DFT results

gaseous GeMe(NMe2), name: (dimethylamido)(methyl)germanium / PBE0-D3(BJ)//ωB97X-D3(BJ) (remark: not checked against measurements) / vertical IE: 8.12 eV / first adiabatic ionization energy: 7.73 eV / AEA: 0.13 eV / vertical electron detachment energy of the anion: 0.46 eV
SiH3* dissociation to SiH2* + H* at the (10-11) surface of ruthenium / harmonic transition-state theory on rev-vdW-DF2 (remark: this method missed its lab check on barriers) / log10 of the reverse rate constant in s⁻¹ at 300 °C, per site at unit coverages: 10.4